- Mg2SeS (R-3m): r²SCAN calculated VBM–CBM gap 2.66 eV